DFT results

crystal  system  functional  remark  result
SiO2 on the polar faces of 4H-SiC  O atom (bonded to 2 Si at 1.60 to 1.70 Å with an angle of 155°; 3.1 Å from the defect's centre; 1.0 Å into the amorphous SiO2 from the interface at the Si face (0001) of 4H-SiC) at an O vacancy with added F (charge -1; 0.8 Å into the amorphous SiO2 from the interface at the Si face (0001) of 4H-SiC) in a stack  HSE06  one small model of the interface; the passivant doesn't stay bonded at the defect  intrinsic-atomic-orbital (IAO) charge of O (ground state) -0.92 e
a free-standing (100) film of 6 cation layers cut from polar orthorhombic (Pca21) ZrO2  polar axis c, 1×2 cell, bare, doped with 1 Ca for Zr and 1 O vacancy per 51 Å² cell, dopants in the middle layers  r2SCAN on r2SCAN+rVV10 geometries  not checked against measurements; the doped film is only metastable; includes a rearrangement of a face  solution energy (taking up rock-salt CaO and giving off monoclinic ZrO2) 1.084 eV per Ca; magnitude of the change on doping in the vacuum-level step 0.39 eV
gas-phase protolysis MoCp2Cl2 + HI → MoCp2ClI + HCl  -  ωB97M-V//ωB97X-D3(BJ)  this method missed its lab check on transition metals' reaction enthalpies  reaction enthalpy at 298 K -22.3 kJ/mol; Gibbs energy of reaction at 100 °C and 1 bar -20.4 kJ/mol; Gibbs energy of reaction at 200 °C and 1 bar -19.8 kJ/mol; Gibbs energy of reaction at 300 °C and 1 bar -19.1 kJ/mol; Gibbs energy of reaction at 400 °C and 1 bar -18.4 kJ/mol
amorphous LaAlO3  one Ar atom, at one cell's lowest site, centred 2.12 Å from the nearest atom of the undisturbed glass, closest contact Ar to O 2.85 Å  r2SCAN on r2SCAN+rVV10 geometries  not checked against measurements; a learned potential made the glass; bonds of the glass change; counted from a lower form of the glass; a structure isn't fully relaxed  solution energy (from the free gas, negative if bound) 0.81 eV
gaseous Mg(OH)(Me-amd)  name: (N,N'-dimethylacetamidinato)(hydroxo)magnesium  ωB97M-V//ωB97X-D3(BJ)  not checked against measurements  vertical ionization energy 7.82 eV; adiabatic ionization energy 7.58 eV
bare bixbyite In2O3(111)  C atom (bonded to 3 H and N; C-N 1.44 Å) of intact adsorbed HfCp(NMe2)3, coverage 0.56 per nm²  PBEsol ΔSCF on r2SCAN+rVV10 geometries  not checked against measurements; at best metastable, as a reacted form is lower  core-level C 1s binding-energy shift (relative to C bonded to 3 H and N in gaseous HfCp(NMe2)3) -0.27 eV
amorphous In-Ga mixed oxide with a molar In-to-Ga ratio of 3:1  In atom (bonded to 5 O at 2.12 to 2.22 Å) (the lower in coupling of 2 such), defect-free, melt-quenched sample 8  LAK on r2SCAN geometries  such values missed their lab check, which had only other elements; a learned potential made the glass  quadrupole coupling C_Q of ¹¹⁵In -135 MHz
hydrogen-terminated germanium (110) with one Ge-H bond per top-layer atom  etch step (*Ge)(*GeH)2Ge(NH2) + H2O(g) → (*Ge)(*GeH)Ge(NH2)(OH) + *GeH2 (H2O breaking the Ge-Ge chain bond), cell area 1.36 nm²  r2SCAN+rVV10  -  Ge-O distance at the transition state (a bond that the reaction forms) 1.92 Å; Ge-H distance at the transition state (a bond that the reaction forms) 1.77 Å; O-H distance at the transition state (a bond that the reaction breaks) 1.19 Å; Ge-Ge distance at the transition state (a bond that the reaction breaks) 3.62 Å; lower bound on the transition state's imaginary frequency 583 cm-1